When Al₂B₃N₄Sb (space group Cm) is calculated with DFT (PBEsol), the average of the 2 shortest interatomic distances from the Sb site is 2.519 Å.